Simulation summary

Crystal & Space group & System & Theory & Remark & Result & experiment \\
\hline
Mg$_{16}$TcSb$_7$N$_{24}$ & Pm, No. 6 & - & r²SCANh & - & calculated band gap 1.10 eV & - \\
SrMgCdP$_2$ (102) surface & P2$_1$/c, No. 14 & - & DFT (r2SCAN) & - & E$_{vac}$ − E$_{VBM}$ 3.90 eV & - \\
Co$_3$Ir$_4$Al & P4/mmm, No. 123 & - & DFT (r2SCAN) & - & atomic volume 12.9 A^3/atom & - \\
MgZn5O6 & Cm & - & the study of doping limits (r²SCAN, against HSE06's band edges) & - & p-type doping limit above the VBM 0.18 eV; n-type doping limit below the CBM -1.76 eV & - \\
Mg$_3$Hg(SO$_4$)$_4$ & P$\bar{4}$m2, No. 115 & - & DFT (r2SCAN) & - & formation energy -1.77 eV per atom & - \\
Nd2Ge2O7 & Fd-3m & - & DFT (r2SCAN) & - & B$_0$ 202 GPa & - \\
TaFeB & P$\bar{6}$2m, No. 189 & - & DFT (r2SCAN) & - & total magnetic moment per atom 0.11 Bohr magnetons per atom & - \\
Ag2Te2Se & R-3m & (20-1) surface & r²SCAN+rVV10 & - & work function 5.30 eV & - \\
NaSr$_4$GdAg$_6$(AsO$_4$)$_6$ & P1, No. 1 & - & DFT (r2SCAN) & - & atomic volume 14.7 A^3/atom & - \\
Sc$_3$Rh$_4$Hg$_2$H & I4/mmm, No. 139 & - & DFT-PBEsol & - & calculated band gap 0.00 eV & - \\
Ti$_5$C$_4$O$_2$ & P$\bar{3}$m1, No. 164 & - & DFT (r2SCAN) & - & B$_0$ 116 GPa & - \\
beryllium fluoride & P$\bar{1}$, No. 2 & - & hybrid DFT (HSE06) & - & calculated E$_g$ (direct) 10.45 eV & - \\
Sn$_3$Ta$_7$O$_{20}$ & Cc, No. 9 & - & DFT (r2SCAN) & the magnetic order is undecided & magnetic energy difference ΔE = E$_{other}$ − E$_{FM}$ (lowest-energy other order) 2 meV per magnetic atom & - \\
La$_2$AlIrO$_6$ (010) surface & P2$_1$/c, No. 14 & - & DFT (r2SCAN) & - & surface energy 1.63 J/m² & - \\
V3Si2O8 & P21/c & - & hybrid DFT (HSE06) & - & formation energy -2.77 eV per atom & - \\
Rh$_2$FeAl (331) surface & Fm$\bar{3}$m, No. 225 & - & DFT (r2SCAN) & - & surface energy 2.30 J/m² & - \\
bismuth selenide & P2$_1$/m, No. 11 & - & r²SCAN+rVV10 & - & density ρ 7.46 g/cm³; formation energy ΔE$_{cp}$ relative to the most competing phases 45 meV per atom; cohesive energy per atom 3.03 eV per atom & Bi2Se3 (R-3m): cohesive energy = 2.62 eV per atom (heats of formation); Bi2Se3 (tetradymite, R-3m): density = 7.51 g/cm³ \\
NiPd$_4$Pt$_8$Al (117) surface & Amm2, No. 38 & - & DFT (r2SCAN) & - & surface energy 1.65 J/m² & - \\
CsCuTeS$_7$ & P2$_1$, No. 4 & - & r²SCAN+rVV10, Reuss's bound at 300 K & - & r2SCAN Reuss-averaged bulk modulus at 300 K 8.4 GPa & - \\
perovskite LaZrO$_2$N & - & - & DFT (r2SCAN) & - & hydrogenic donor ionization energy E$_D$ 2.48 meV; donor Bohr radius 43.1 Å; effective static dielectric constant seen by a point charge 68.2 & - \\
ScPd$_7$ & I4/mmm, No. 139 & - & DFT (r2SCAN) & - & total magnetic moment per atom 0.00 Bohr magnetons per atom & - \\
Zn2ScTe4 & R-3m & - & r²SCAN+rVV10 & - & formation energy -0.70 eV per atom & - \\
Ca$_{12}$NiCu$_{11}$As$_{12}$ & P$\bar{6}$2m, No. 189 & - & hybrid DFT (HSE06) & - & formation energy -0.93 eV per atom & - \\
Sr$_2$AlCrO$_5$ (310) surface & Ima2, No. 46 & - & DFT (r2SCAN) & may be polar & surface energy 1.51 J/m² & - \\